Calculated properties

| Compound | Space group | Functional | min. optical phonon freq. at Γ (imag. as negative) [1/cm] | Average high-frequency dielectric constant | Average lattice thermal conductivity at 300 K [W/m·K] | Lattice thermal conductivity perpendicular to the c axis at 300 K [W/m·K] | c-axis lattice thermal conductivity at 300 K [W/m·K] | Isotopically pure lattice thermal conductivity κ_pure at 300 K, averaged over x, y and z [W/m·K] |
|---|---|---|---|---|---|---|---|---|
| rhombohedral Ba3SeO6 | R-3 | GGA-PBEsol | 61.55 | 4.349 | 1.022 | 1.019 | 1.027 | 1.025 |